{"compound": "La3CBi", "space_group": "Pnma", "system": "(010) surface", "method": "r2SCAN meta-GGA", "surface energy [J/m2]": 0.77}
{"compound": "HfZr₂P", "space_group": "P4₂/n", "system": "(130) face", "method": "r2SCAN meta-GGA", "surface energy [J/m2]": 1.92}
{"compound": "Cu4S3", "space_group": "R-3m", "system": "(01-18) surface", "method": "DFT (PBEsol)", "surface energy [J/m2]": 0.30}
{"compound": "Ga₆Te₅Se", "space_group": "Cmc2₁", "system": "(113) face", "method": "r2SCAN+rVV10", "surface energy [J/m2]": 0.55}